Computed values

one adsorbed Ti atom on an Au(100) substrate by GGA-PBEsol (remark: the same calculation in r2SCAN+rVV10 missed its lab check on metal adatoms; the adatom is metastable, as it's lower once it enters or rearranges the surface; functionals disagree on its spin) => adsorption energy referenced to the isolated gas-phase atom (negative if bound) -5.167 eV
isolated Sb adatom on Cl-terminated Si(100)-(2×1) (one Cl per dimer atom) by GGA-PBEsol (remark: not checked against measurements; the adatom is metastable, as it's lower once it enters or rearranges the surface) => adsorption energy referenced to the isolated gas-phase atom (negative if bound) -0.080 eV